[DFT (r2SCAN)] AuAg3Ba4 (space group Pmm2, No. 25): 5p orbital population per Ba atom (occupied states) = 6.0, Ba 5p-band center vs. EF (occupied states) = -14.44 eV, 4d orbital population per Ag atom (occupied states) = 9.9, Ag 4d-band center vs. EF (occupied states) = -4.99 eV, 5d orbital population per Au atom (occupied states) = 9.8, Au 5d-band center vs. EF (occupied states) = -4.54 eV
[DFT (r2SCAN)] Sn6Ru4Sc (space group I-42m, No. 121): 3d orbital population per Sc atom (occupied states) = 1.6, Sc 3d-band center vs. EF (occupied states) = -1.46 eV, 4d orbital population per Ru atom (occupied states) = 7.6, Ru 4d-band center vs. EF (occupied states) = -1.90 eV, 5s orbital population per Sn atom (occupied states) = 1.4, Sn 5s-band center vs. EF (occupied states) = -7.20 eV
[DFT (r2SCAN)] Pd6Ca2Ge (space group R-3m, No. 166): 4d orbital population per Pd atom (occupied states) = 9.5, Pd 4d-band center vs. EF (occupied states) = -2.74 eV, 4s orbital population per Ge atom (occupied states) = 1.4, Ge 4s-band center vs. EF (occupied states) = -9.44 eV, 4p orbital population per Ge atom (occupied states) = 2.9, Ge 4p-band center vs. EF (occupied states) = -3.74 eV
[DFT (r2SCAN)] Mg3Pd4Sn (space group I4/mmm): 4d orbital population per Pd atom (occupied states) = 9.6, Pd 4d-band center vs. EF (occupied states) = -3.30 eV, 5s orbital population per Sn atom (occupied states) = 1.4, Sn 5s-band center vs. EF (occupied states) = -8.23 eV, 5p orbital population per Sn atom (occupied states) = 3.2, Sn 5p-band center vs. EF (occupied states) = -3.71 eV
[DFT (r2SCAN)] Zn3CuNi2 (space group P4/mmm, No. 123): 3d orbital population per Ni atom (occupied states) = 9.1, Ni 3d-band center vs. EF (occupied states) = -1.83 eV, 3d orbital population per Cu atom (occupied states) = 9.8, Cu 3d-band center vs. EF (occupied states) = -3.44 eV, 3d orbital population per Zn atom (occupied states) = 10, Zn 3d-band center vs. EF (occupied states) = -7.59 eV
[DFT (r2SCAN)] NH4LuP2O7 (space group P21/c, No. 14): 4f orbital population per Lu atom (occupied states) = 14, barycentre of the filled part of the Lu 4f band referenced to the valence band edge Ev = -1.23 eV, 3p orbital population per P atom (occupied states) = 1.1, barycentre of the filled part of the P 3p band referenced to the valence band edge Ev = -4.95 eV, 2p orbital population per O atom (occupied states) = 5.0, barycentre of the filled part of the O 2p band referenced to the valence band edge Ev = -2.56 eV
[DFT (r2SCAN)] CuRh3Sr2As4 (space group P-4m2, No. 115): 4p orbital population per As atom (occupied states) = 3.8, As 4p-band center vs. EF (occupied states) = -3.80 eV
[DFT (r2SCAN)] Ta4NbGe3 (space group I4/mcm): 5d orbital population per Ta atom (occupied states) = 4.1, Ta 5d-band center vs. EF (occupied states) = -2.48 eV, 4d orbital population per Nb atom (occupied states) = 4.3, Nb 4d-band center vs. EF (occupied states) = -2.48 eV, 4s orbital population per Ge atom (occupied states) = 1.2, Ge 4s-band center vs. EF (occupied states) = -9.82 eV
[r2SCAN+rVV10] BiPtLa3 (space group Cmcm, No. 63): 5d orbital population per La atom (occupied states) = 2.1, La 5d-band center vs. EF (occupied states) = -1.96 eV, 4f orbital population per La atom (occupied states) = 0.2, La 4f-band center vs. EF (occupied states) = -1.88 eV, 5d orbital population per Pt atom (occupied states) = 8.8, Pt 5d-band center vs. EF (occupied states) = -3.80 eV
[DFT (r2SCAN)] NbZnSr2O6 (space group P21/c, No. 14): 3d orbital population per Zn atom (occupied states) = 9.8, Zn 3d-band center vs. EF (occupied states) = -4.92 eV, 4d orbital population per Nb atom (occupied states) = 2.6, Nb 4d-band center vs. EF (occupied states) = -3.49 eV, 2p orbital population per O atom (occupied states) = 5.1, O 2p-band center vs. EF (occupied states) = -1.97 eV
[DFT (r2SCAN)] Zn2PtSr2 (space group C2/m, No. 12): 5d orbital population per Pt atom (occupied states) = 9.5, Pt 5d-band center vs. EF (occupied states) = -3.12 eV, 3d orbital population per Zn atom (occupied states) = 10, Zn 3d-band center vs. EF (occupied states) = -7.38 eV
[r2SCAN+rVV10] C12H32Au2Cl8N2O6 (space group P-1, No. 2): 2p orbital population per C atom (occupied states) = 2.8, barycentre of the filled part of the C 2p band referenced to the valence band edge Ev = -4.99 eV, 2p orbital population per O atom (occupied states) = 4.6, barycentre of the filled part of the O 2p band referenced to the valence band edge Ev = -3.44 eV, 3p orbital population per Cl atom (occupied states) = 5.4, barycentre of the filled part of the Cl 3p band referenced to the valence band edge Ev = -1.97 eV
[r2SCAN+rVV10] C12H10CrO3S (space group P21, No. 4): 3d orbital population per Cr atom (occupied states) = 5.2, barycentre of the filled part of the Cr 3d band referenced to the valence band edge Ev = -1.35 eV, 1s orbital population per H atom (occupied states) = 0.7, barycentre of the filled part of the H 1s band referenced to the valence band edge Ev = -5.95 eV, 2p orbital population per C atom (occupied states) = 2.7, barycentre of the filled part of the C 2p band referenced to the valence band edge Ev = -5.52 eV
[r2SCAN+rVV10] C6H6Cl2KNO3S (space group P21/c, No. 14): 3p orbital population per Cl atom (occupied states) = 5.0, barycentre of the filled part of the Cl 3p band referenced to the valence band edge Ev = -3.06 eV
[DFT (r2SCAN)] WInYO6 (space group P42nm, No. 102): 4d orbital population per Y atom (occupied states) = 1.1, barycentre of the filled part of the Y 4d band referenced to the valence band edge Ev = -2.98 eV, 5s orbital population per In atom (occupied states) = 0.5, barycentre of the filled part of the In 5s band referenced to the valence band edge Ev = -5.34 eV, 5p orbital population per In atom (occupied states) = 0.7, barycentre of the filled part of the In 5p band referenced to the valence band edge Ev = -3.66 eV
[DFT (r2SCAN)] Ta10Nb (space group C2/m): 5d orbital population per Ta atom (occupied states) = 4.0, Ta 5d-band center vs. EF (occupied states) = -1.71 eV, 4d orbital population per Nb atom (occupied states) = 4.4, Nb 4d-band center vs. EF (occupied states) = -1.67 eV
[DFT (r2SCAN)] Zn2Hf8C3N3 (space group P-3m1, No. 164): 2p orbital population per N atom (occupied states) = 4.1, N 2p-band center vs. EF (occupied states) = -5.74 eV
[r2SCAN+rVV10] TcRb2CsBr8 (space group P2/m, No. 10): 4p orbital population per Br atom (occupied states) = 5.4, Br 4p-band center vs. EF (occupied states) = -2.45 eV
[r2SCAN+rVV10] ThTe2At2 (space group C2/m, No. 12): 6d orbital population per Th atom (occupied states) = 2.5, 5f orbital population per Th atom (occupied states) = 0.6, barycentre of the filled part of the Th 5f band referenced to the valence band edge Ev = -1.19 eV, 5s orbital population per Te atom (occupied states) = 1.8, barycentre of the filled part of the Te 5s band referenced to the valence band edge Ev = -10.38 eV, 5p orbital population per Te atom (occupied states) = 4.1
[DFT (r2SCAN)] PdAgO2 (space group I4122, No. 98): 4d orbital population per Ag atom (occupied states) = 9.4, barycentre of the filled part of the Ag 4d band referenced to the valence band edge Ev = -3.94 eV, 4d orbital population per Pd atom (occupied states) = 8.5, barycentre of the filled part of the Pd 4d band referenced to the valence band edge Ev = -2.54 eV, 2p orbital population per O atom (occupied states) = 4.9, barycentre of the filled part of the O 2p band referenced to the valence band edge Ev = -4.55 eV
[r2SCAN+rVV10] CH2N4O (space group P41212, No. 92): 2p orbital population per C atom (occupied states) = 1.9, barycentre of the filled part of the C 2p band referenced to the valence band edge Ev = -6.49 eV, 1s orbital population per H atom (occupied states) = 0.5, barycentre of the filled part of the H 1s band referenced to the valence band edge Ev = -8.67 eV, 2p orbital population per O atom (occupied states) = 4.7, barycentre of the filled part of the O 2p band referenced to the valence band edge Ev = -3.01 eV
[DFT (r2SCAN)] Ga2Pd6P (space group P-62m, No. 189): 3p orbital population per P atom (occupied states) = 3.4, P 3p-band center vs. EF (occupied states) = -5.31 eV
[r2SCAN+rVV10] GaGeSb (space group R-3m): 4p orbital population per Ge atom (occupied states) = 2.6, Ge 4p-band center vs. EF (occupied states) = -3.90 eV, 5s orbital population per Sb atom (occupied states) = 1.4, Sb 5s-band center vs. EF (occupied states) = -9.76 eV, 5p orbital population per Sb atom (occupied states) = 3.3, Sb 5p-band center vs. EF (occupied states) = -3.16 eV
[DFT (r2SCAN)] HfZnN2 (space group I41/amd, No. 141): 3d orbital population per Zn atom (occupied states) = 10, barycentre of the filled part of the Zn 3d band referenced to the valence band edge Ev = -6.82 eV, 5d orbital population per Hf atom (occupied states) = 2.0, barycentre of the filled part of the Hf 5d band referenced to the valence band edge Ev = -4.27 eV, 2p orbital population per N atom (occupied states) = 4.4, barycentre of the filled part of the N 2p band referenced to the valence band edge Ev = -3.30 eV